geikielite (MgTiO3) (R-3), (0001) surface
functional: r²SCAN
semilocal ionisation potential IP = E_vac − E_V: 6.05 eV
E_vac − E_CBM (semilocal DFT): 1.99 eV

V2O5 (P4/n), (001) surface
functional: r2SCAN+rVV10
semilocal ionisation potential IP = E_vac − E_V: 8.64 eV
E_vac − E_CBM (semilocal DFT): 7.00 eV
observed: V2O5 (Pmmn): electron affinity 6.46 eV